Computed values

(20-1)-oriented Ni19Y3B10 surface (C2/m), ISPIN = 1 by r2SCAN => surface energy 2.30 J/m2